First-principles data

When K3GdAs2S8 (space group C2/c) is calculated with r2SCAN+rVV10, the Gd local moment is 6.99 Bohr magnetons.
We ran r2SCAN on EuGe2Li2Mg2 (space group R-3m, #166) and found that its Eu local moment is 6.89 Bohr magnetons and its Ge local moment is -0.05 Bohr magnetons.